DFT results

C3 Ge2 Si5 [Cm] by GGA-PBE → density of states within about 0.4 eV of the Fermi level 0.217 states/eV per atom
chalcopyrite MgSiN2 [I-42d], (110) surface, 8.2 Å film by GGA-PBE → ionization energy 5.3 eV
ordered InAs0.5Sb0.5 (11-20) surface [P3m1], thickness t = 9.1 Å by GGA-PBE → electron affinity 4.0 eV
ordered W0.5Mo0.5S2 [Pmmn], ultrathin sheet, layer number N = 1 by GGA-PBE → electron affinity 3.9 eV
Ge1 In2 O7 Si1 [Cm], neutral vacant O site (site 2 of 5), supercell size: 33 atoms, reference: pure elements by GGA-PBEsol → formation energy 3.4 eV
ordered Ga0.5Al0.5P (11-20) surface [P3m1], thickness t = 7.6 Å by LDA → electron affinity 4.1 eV
ordered Zr0.5Ti0.5Se2 [P2/m], ultrathin sheet, layer number N = 1 by GGA-PBE → theoretical band gap 0.0 eV
Hf1 O8 Si1 Sn2 [Immm] by SevenNet-0 (machine-learned potential) → shear modulus (Hill average) 87.42 GPa, Young's modulus (Hill average) 228.0 GPa, highest zone-centre vibration of the computed cell 798.5 cm⁻¹, energy of mixing from HfSnO4 and SiSnO4 in the Cmmm structure 32.26 meV/atom, Poisson's ratio (Hill average) 0.304, longitudinal speed of sound in a polycrystal 6.705 km/s
Mg3 S1 Se1 Te1 (100) surface [Imm2], thickness t = 10.7 Å by PBE+D3(BJ) → electron affinity 3.2 eV
C1 Ge3 Si4 [P-43m] by r²SCAN → density of states within about 0.4 eV of the Fermi level 0.061 states/eV per atom
Mo1 S1 Se1 [Cm] by PBE+D3(BJ) → lattice constant a 12.51 Å, lattice constant b 3.216 Å, lattice constant c 9.619 Å
Nb1 W2 [I4/mmm] by PET-OMAD-S (machine-learned potential) → volume 16 Å³/atom
TiTaAlC [P-3m1], (11-20) surface, 6.2 Å film by SevenNet-l3i5 (machine-learned potential) → surface energy 2.2 J/m2
Mo1 N1 W1 (110) surface [Imma], thickness t = 7.4 Å by GGA-PBE → density of states within about 0.2 eV of the Fermi level 0.588 states/eV per atom
RbCl (rubidium chloride) [Cmmm], Rb-site Ba, 6.25% Ba doping, -1.2% biaxial strain in the (110) plane by GGA-PBEsol (remark: doubtful) → net spin moment of the cell 0.435 μB, largest spin moment on one atom 0.054 μB
In (indium) [R-3m], (0001) slab, thickness t = 5.7 Å by GGA-PBEsol (remark: doubtful: it includes the strain energy of another functional's geometry) → surface energy 0.4 J/m2; vs measured: In (I4/mmm): mean surface energy = 0.674 J/m² (high temperature, near melting point)